Computed values

formula  functional  remark  Re-Si distance (new bond in the first product) [Å]  Re-Si Mayer bond order (new bond in the first product)  Hirshfeld charge on the Re in the first product [e]
gas-phase silylation reaction ReCl₅ + SiH₂Cl₂ → Re(SiHCl₂)Cl₄ + HCl  ωB97X-D3(BJ)  an atom bridges the metal and another atom in the product  2.42  0.88  0.31